First-principles data

Q: What does DFT-PBEsol give for Ga4Se4TeS [Pmm2]?
A: The volume is 28 Å³ per atom.

Task: estimate the DFT-r2SCAN result for orthorhombic AlAgZn$_2$Ba$_4$ [Pmm2] (remark: doubtful: the cell and its end members may not have kept one structure).
Answer: energy of mixing from Ba4Zn3Al and Ba4Ag3Al in the Pmm2 structure 8.899 meV/atom

Q: What does DFT-r2SCAN give for a Nb-for-Cu substitution in spinel GeCu$_2$O$_4$ [I4$_1$/amd] (1 in 8) (remark: doubtful)?
A: The net spin moment of the cell is 0.396 μB and the largest spin moment on one atom is 0.664 μB.

Task: estimate the DFT-r2SCAN result for the (0001) surface of Mg3BN3 [P63/m] (6.7 Å film).
Answer: surface energy 0.8 J/m²

Q: What does DFT-PBEsol give for Hg substituting for In (site 3 of 8) in In8P3As5 [P3m1] (1 in 24)?
A: The substitution energy is 1.1 eV.

Task: estimate the DFT-PBEsol result for hexagonal Co$_3$Nb$_2$Ge [P6$_3$/mmc].
Answer: density of states within about 0.4 eV of the Fermi level 1.181 states/eV per atom

Task: estimate the DFT-r2SCAN result for an orthorhombic Ni$_5$Ge(100) slab [Cmmm] (3.5 Å film).
Answer: net moment 0.4 μB per atom

Q: What does DFT-HSE06 give for a tetragonal Al$_3$Sc$_2$La(110) slab [P4/mmm] (7.3 Å film) (remark: doubtful: it includes the strain energy of another functional's geometry)?
A: The surface energy is 1.2 J/m².

Task: estimate the DFT-PBEsol result for a cubic Ir$_3$Cr(111) slab [Pm-3m] (8.7 Å film).
Answer: net moment 0.2 μB per atom

Task: estimate the r2SCAN+rVV10 result for Ti substituting for Fe in monoclinic FeAsO4 [P21/c] (1 in 8) (remark: not the ground state).
Answer: net spin moment of the cell 34 μB and largest spin moment on one atom 3.952 μB

Task: estimate the DFT-PBEsol result for tetragonal In$_3$CuPd$_{12}$ [P4/mmm].
Answer: density of states within about 0.4 eV of the Fermi level 0.801 states/eV per atom

Task: estimate the DFT-PBEsol result for a Pb-for-Zr substitution in hexagonal GaZr$_2$N [P6$_3$/mmc] (1 in 16).
Answer: density of states within about 0.4 eV of the Fermi level 0.393 states/eV per atom

Q: What does MS1 give for a neutral vacant In site (site 5 of 5) in orthorhombic GaIn$_5$P$_5$Sb [Pmm2] (24-atom cell) (remark: doubtful: the moment doesn't fit the electron count, so bands are partly filled on this k-mesh)?
A: The calculated gap between filled and empty levels is 0.000 eV.

Task: estimate the B1WC result for cubic GaRbFr$_2$F$_6$ [Fm-3m].
Answer: calculated widest gap near the Fermi level 7.655 eV and calculated gap between filled and empty levels 7.655 eV

Task: estimate the DFT-PBEsol result for a hexagonal Y$_2$PTe(11-20) slab [P6$_3$/mmc] (8.1 Å film).
Answer: surface energy 1.2 J/m²

Q: What does DFT-r2SCAN give for a neutral Se vacancy (site 5 of 6) in MgPb3Sn2Se6 [P3m1] (36-atom cell, from the pure elements)?
A: The defect formation energy is 2.5 eV.

Task: estimate the vdW-DF2 result for a rhombohedral CoIr$_2$Ti$_4$(0001) slab [R-3m] (13.8 Å film).
Answer: net moment 0.1 μB per atom

Task: estimate the PET-OMat-S (machine-learned potential) result for a neutral vacant Mo site in rhombohedral AlCuRu$_4$Mo$_2$ [R-3m] (32-atom cell, from the pure elements).
Answer: defect formation energy 2.6 eV

Task: estimate the AM05 result for trigonal TiZr$_3$Sb$_2$As$_2$ [P3m1].
Answer: density of states within about 0.4 eV of the Fermi level 0.381 states/eV per atom

Task: estimate the DFT-r2SCAN result for a neutral Al vacancy (next to 6 Al and 6 Cr) in TiCrAlC [P-6m2] (32-atom cell) (remark: doubtful).
Answer: largest spin moment on one atom 1.920 μB

Task: estimate the r2SCAN+rVV10 result for a tetragonal Co$_2$SrGeP(100) slab [I4mm] (7.5 Å film).
Answer: work function 4.0 eV

Task: estimate the DFT-PBEsol result for orthorhombic Ru$_2$NiCuLa$_2$Ge$_4$ [C222].
Answer: density of states within about 0.4 eV of the Fermi level 0.709 states/eV per atom, shear modulus (Hill average) 52.15 GPa, Young's modulus (Hill average) 136.5 GPa, highest zone-centre vibration of the computed cell 265.8 cm⁻¹, energy of mixing from LaNiRuGe2 and LaCuRuGe2 in the I-4m2 structure 0.366 meV/atom and Poisson's ratio (Hill average) 0.308

Q: What does DFT-HSE06 give for a tetragonal Zr$_4$CN$_3$(110) slab [P4/mmm] (6.9 Å film)?
A: The calculated band gap is 0.0 eV.

Q: What does WC give for Nb3In [Pm-3n]?
A: The density of states within about 0.4 eV of the Fermi level is 1.332 states/eV per atom.

Q: What does r2SCAN+rVV10 give for a tetragonal NiYP$_2$(100) slab [I-4m2] (3.8 Å film)?
A: The density of states within about 0.2 eV of the Fermi level is 0.422 states/eV per atom.

Q: What does DFT-PBEsol give for a trigonal InBaGe(11-20) slab [P3m1] (4.6 Å film)?
A: The work function is 3.3 eV.

Task: estimate the DFT-PBEsol result for orthorhombic Zn$_4$Eu$_2$Si$_3$Ge [Amm2].
Answer: density of states within about 0.4 eV of the Fermi level 0.678 states/eV per atom, spin polarisation near the Fermi level 58.80 %, shear modulus (Hill average) 36.38 GPa, Young's modulus (Hill average) 94.50 GPa, highest zone-centre vibration of the computed cell 427.6 cm⁻¹ and largest spin moment on one atom 6.773 μB

Q: What does DFT-HSE06 give for Bi substituting for Si in Sc6PdSi2 [P31m] (1 in 6) (remark: doubtful: the cells may differ in a second way, such as a distortion that only some of them made, so their differences needn't come from the stated change)?
A: The density of states within about 0.4 eV of the Fermi level is 0.753 states/eV per atom.

Task: estimate the BEEF-vdW result for Y substituting for Ca in CaMgSn6 [P4/mmm] (1 in 4) (remark: doubtful: it includes the strain energy of another functional's geometry).
Answer: substitution energy -0.2 eV

Task: estimate the DFT-HSE06 result for an orthorhombic ordered Si$_{1.5}$Ge$_{0.5}$C(100) slab [Pmn2$_1$] (6.2 Å film) (remark: doubtful: this k-mesh is coarse for a metal).
Answer: electron affinity 4.4 eV

Q: What does MACE-MPA-0 (machine-learned potential) give for monoclinic Mo$_8$WNb$_2$ [C2/m]?
A: The shear modulus (Hill average) is 107.4 GPa, the Young's modulus (Hill average) is 287.8 GPa, the Poisson's ratio (Hill average) is 0.340, the longitudinal speed of sound in a polycrystal is 6.458 km/s, the transverse speed of sound in a polycrystal is 3.180 km/s and the elastic Debye temperature is 420.4 K.

Q: What does EAM (force field) give for MoCo5Pt6 [Immm]?
A: The lowest optical phonon at the zone centre (negative if imaginary) is 63.97 cm⁻¹.